First-principles data

At the RPBE//r2SCAN+rVV10 level, the reaction Zn* + Cl* + HNMe2(g) → Zn(NMe2)* + HCl(g) at a top Zn atom (originally bonded to 4 Cl) on (100) surface of δ-ZnCl2 (1.82 nm² cell) (remark: not checked against measurements) shows a reaction energy of the ligand's uptake of 1.01 eV. According to rev-vdW-DF2, NH3(ads) on CH2CHCH2-precovered Rh(111) with a CH2CHCH2 areal density of 2.0 × 10^14 cm⁻² (1.01 nm² cell) has a shortest bond from adsorbate N to surface Rh of 2.15 Å and a N-H bond length within the adsorbate of 1.02 Å. At the harmonic transition-state theory on optB88-vdW//rev-vdW-DF2 level, the reaction Al(C2H5)(EtCp)* → Al(EtCp)* + C2H5* on Al/Co-terminated CoAl(110) (remark: the same calculation in rev-vdW-DF2 missed its lab check on barriers; the program warned about an electronic state) shows a log10 of the forward rate constant in s⁻¹ (200 °C) of -2.3, a log10 of the forward rate constant in s⁻¹ (300 °C) of 0.1 and a log10 of the forward rate constant in s⁻¹ (400 °C) of 1.8. According to DD-PBE0 on HSE06 geometries, a vacancy of Si in β-Si3N4 (P63/m) (charge -1, spin 1/2, about C1 symmetry, nucleus: Si with 4 N at 1.69 to 1.75 Å, 1.69 Å from the atom with the most spin) (remark: the isotropic part lacks core polarization) has an isotropic ²⁹Si hyperfine coupling a of 27.6 MHz and an axial ²⁹Si hyperfine coupling b (A∥ = a + 2b) of -1.59 MHz. At the ωB97M-V/SMD//B3LYP-D4 level, the cleavage of the Si–H bond in the SiGe cluster model Si(GeH3)(OH)2–H by HF in aqueous solution (3 further explicit waters, etchant at 1 mol/L, associative path) (remark: this method missed its lab check) shows an electronic energy of the reactant complex relative to the separated reactants of -37.9 kJ/mol, an electronic energy of the first transition state relative to the separated reactants (Si-F forms and 2 H transfers) of -4.0 kJ/mol, an electronic energy of the intermediate relative to the separated reactants (adduct) of -18.9 kJ/mol, an electronic energy of the second transition state relative to the separated reactants (Si-H breaks and H transfer) of 12.9 kJ/mol and an electronic energy of the product complex relative to the separated reactants of -118.8 kJ/mol. According to PBEsol on r2SCAN+rVV10 geometries, a free-standing (101) film of 8 cation layers cut from polar orthorhombic (Pca21) Hf0.5Zr0.5O2 (polar axis c, Hf and Zr in alternate planes, with 2 H2O taken up on each face and 1 × (H⁺ taken off on the positive face and H⁺ added on the negative face) per 37 Å² cell) (remark: not checked against measurements) has a surface energy (mean of both faces, relative to the crystal and free H2O at 0 K) of 0.19 J/m2, an energy relative to the bulk monoclinic (P21/c) phase and free H2O at 0 K of 111.0 meV per cation, an energy of the crystal that it was cut from relative to the bulk monoclinic (P21/c) phase of 55.2 meV per cation and an energy change from the bare film (per cell, taking up H2O, negative if favorable) of -7.523 eV. At the RPBE at r2SCAN's lattice level, F on O's site next to a vacancy of Si in HfSiO4 (I41/amd) (charge -3, Cs symmetry) shows a bond length F-Hf (the shortest at the defect) of 2.036 Å. According to r2SCAN+rVV10, a 3-layer stack of BN in Ab Ca Ac stacking (sites lettered from the bottom, anions in capitals) (remark: not checked against measurements) has a share of the conduction band minimum on layer 2 from the bottom of 49 % and a share of the conduction band minimum on layer 3 from the bottom of 22 %. According to DFT-r2SCAN, GaN (wurtzite), Ca content 16.7% and Ti content 16.7% of cation sites ((0001) film at -2% biaxial strain, one quasi-random Ga32Ca8Ti8N48 cell) (remark: not checked against measurements) has a longitudinal sound speed along c at open circuit of 7.36 km/s. According to HSE06 on r2SCAN geometries, InP (F-43m) with Si on 6.25% of the In sites (1.2×10²¹ cm⁻³) (periodic array of neutral dopants, at the undoped r2SCAN+rVV10 lattice, no spin-orbit coupling) (remark: this method missed its lab check) has a rise of the absorption edge (undoped host with as many electrons in rigid bands) of 1.220 eV, an optical effective mass (undoped host with as many electrons in rigid bands) of 0.293 m_e and a unscreened plasma energy (undoped host with as many electrons in rigid bands) of 2.40 eV. At the ωB97M-V without VV10//ωB97X-D3(BJ) level, gaseous SiHClBr (name: bromochlorosilyl radical) (remark: not checked against measurements) shows a mean static electronic polarizability of 9.72 Å³. According to rev-vdW-DF2, the reaction 12 CoSi2(s) + Co(Me-amd)2(g) → Si3N4(s) + 13 CoSi(s) + 8 SiC(s) + 9 H2(g) (Me-amd: N,N'-dimethylacetamidinate) (remark: this method missed its lab check, putting depositions too far uphill) has an electronic reaction energy of -10.96 eV, a reaction free energy with each gas at 1 bar (200 °C) of -15.89 eV, a reaction free energy with each gas at 1 bar (300 °C) of -16.53 eV and a reaction free energy with each gas at 1 bar (400 °C) of -17.17 eV.